compound, symmetry, method, result
monoclinic Cd3KO4Rb, "Cm, no. 8", r2SCAN with spin–orbit coupling, spin splitting ΔEVB 1 meV; energy separation of the spin-split conduction bands 0.00 meV
orthorhombic Ca2O5SnZn, "Cmc21, no. 36", r2SCAN with spin–orbit coupling, spin splitting ΔEVB 0.00 meV; energy separation of the spin-split conduction bands 0.00 meV
orthorhombic AgNaSe, "Pnma, no. 62", r2SCAN with spin–orbit coupling, spin splitting ΔEVB 0.00 meV; k-linear spin-splitting coefficient of the valence band 0.00 eV Å; energy separation of the spin-split conduction bands 0.00 meV; k-linear conduction-band spin-splitting coefficient 0.00 eV Å
BaIn2F8, C2/m, r2SCAN with spin–orbit coupling, spin splitting ΔEVB 0.00 meV; k-linear spin-splitting coefficient of the valence band 0.00 eV Å; energy separation of the spin-split conduction bands 0.00 meV; k-linear conduction-band spin-splitting coefficient 0.00 eV Å
rhombohedral F6GaInRb2, "R-3, no. 148", r2SCAN with spin–orbit coupling, spin splitting ΔEVB 0.00 meV; k-linear spin-splitting coefficient of the valence band 0.00 eV Å; energy separation of the spin-split conduction bands 0.00 meV; k-linear conduction-band spin-splitting coefficient 0.00 eV Å
triclinic C11H19Cl2NO3RuS2, "P-1, no. 2", r2SCAN with spin–orbit coupling, spin splitting ΔEVB 0.00 meV; k-linear spin-splitting coefficient of the valence band 0.00 eV Å; energy separation of the spin-split conduction bands 0.00 meV; k-linear conduction-band spin-splitting coefficient 0.00 eV Å
rhombohedral O6Ra3Se, "R-3, no. 148", r2SCAN with spin–orbit coupling, spin splitting ΔEVB 0.00 meV; k-linear spin-splitting coefficient of the valence band 0.00 eV Å; energy separation of the spin-split conduction bands 0.00 meV; k-linear conduction-band spin-splitting coefficient 0.00 eV Å
monoclinic Ba2CdO6W, "C2/m, no. 12", r2SCAN with spin–orbit coupling, spin splitting ΔEVB 0.00 meV; k-linear spin-splitting coefficient of the valence band 0.00 eV Å; energy separation of the spin-split conduction bands 0.00 meV; k-linear conduction-band spin-splitting coefficient 0.00 eV Å
monoclinic GeKS3Y, "P21/m, no. 11", r2SCAN with spin–orbit coupling, spin splitting ΔEVB 0.00 meV; k-linear spin-splitting coefficient of the valence band 0.00 eV Å; energy separation of the spin-split conduction bands 0.00 meV; k-linear conduction-band spin-splitting coefficient 0.00 eV Å
PbTi(PO4)2, C2/c, r2SCAN with spin–orbit coupling, spin splitting ΔEVB 0.00 meV; k-linear spin-splitting coefficient of the valence band 0.00 eV Å; energy separation of the spin-split conduction bands 0.00 meV; k-linear conduction-band spin-splitting coefficient 0.00 eV Å
Li2Pd(OH)6, P-3, r2SCAN with spin–orbit coupling, spin splitting ΔEVB 0.00 meV; k-linear spin-splitting coefficient of the valence band 0.00 eV Å; energy separation of the spin-split conduction bands 0.00 meV; k-linear conduction-band spin-splitting coefficient 0.00 eV Å
orthorhombic As3BaF15, "P212121, no. 19", r2SCAN with spin–orbit coupling, spin splitting ΔEVB 0.00 meV; energy separation of the spin-split conduction bands 0.00 meV
trigonal H4Mg3O9Si2, "P31m, no. 157", r2SCAN with spin–orbit coupling, spin splitting ΔEVB 0.00 meV; energy separation of the spin-split conduction bands 0.00 meV
Cu2ZnSnS4, Pmn21, r2SCAN with spin–orbit coupling, spin splitting ΔEVB 2 meV; k-linear spin-splitting coefficient of the valence band 0.05 eV Å; energy separation of the spin-split conduction bands 1 meV; k-linear conduction-band spin-splitting coefficient 0.12 eV Å
trigonal InO6TaZr, "P-31c, no. 163", r2SCAN with spin–orbit coupling, spin splitting ΔEVB 0.00 meV; k-linear spin-splitting coefficient of the valence band 0.00 eV Å; energy separation of the spin-split conduction bands 0.00 meV; k-linear conduction-band spin-splitting coefficient 0.00 eV Å
rhombohedral Ag2AsBr6Li, "R3, no. 146", r2SCAN with spin–orbit coupling, spin splitting ΔEVB 6 meV; k-linear spin-splitting coefficient of the valence band 0.10 eV Å; energy separation of the spin-split conduction bands 26 meV; k-linear conduction-band spin-splitting coefficient 0.33 eV Å